Computed values

| compound | space group | theory | remark | E_form [eV/atom] | observed |
|---|---|---|---|---|---|
| ordered Ga₀.₂Sc₀.₆Al₀.₂N | Cm | GGA-PBEsol | - | -1.5 | - |
| C₄Co₃Er | P6₃/m | GGA-PBE | - | 0.4 | - |
| CCrNb | P4/nmm | MACE-MPA-0 (machine-learned potential) | - | -0.4 | - |
| Pt2Cu3 | R-3m | optB88-vdW | doubtful: it includes the strain energy of another functional's geometry | -0.1 | - |
| germanium(IV) oxide | R32 | MACE-MPA-0 (machine-learned potential) | - | -1.8 | GeO2 (phase not stated): formation enthalpy = -2.004 eV/atom (298 K) |
| SnZn3O4 | C2/m | DFT-LDA | - | -1.4 | - |
| Ge₂O₈SiW | Cmm2 | r²SCAN | doubtful: it includes the strain energy of another functional's geometry | -2.0 | - |
| AgInOSe | I2₁2₁2₁ | GGA-PBE | - | -0.6 | - |
| ordered SnS₀.₅Se₀.₂₅Te₀.₂₅ | Pm | r2SCAN+rVV10 | - | -0.4 | - |
| ordered In₀.₅Ga₀.₂₅Al₀.₂₅P | P3m1 | r²SCAN | doubtful: it includes the strain energy of another functional's geometry | -0.5 | - |
| B6N5Sb | R32 | DFT-LDA | doubtful: it includes the strain energy of another functional's geometry | -0.5 | - |
| lithium metahafnate | C2/m | GGA-PBEsol | - | -2.9 | Li2HfO3 (monoclinic, C2/c): formation enthalpy = -1774 kJ/mol, or -3.0644 eV/atom (298 K) |
| ordered Zr₀.₅Ti₀.₅Te₂ | Cmc2₁ | optB88-vdW | doubtful: it includes the strain energy of another functional's geometry | -0.6 | - |
| rock-salt hafnium(III) nitride | - | RPBE | doubtful: it includes the strain energy of another functional's geometry | -1.7 | formation enthalpy = -88.2 kcal/mol (B1, 298 K) |
| AlGaO₃ | R3m | GGA-PBE | - | -2.4 | - |
| HfZrMo2N4 | C2 | GGA-PBEsol | - | -1.2 | - |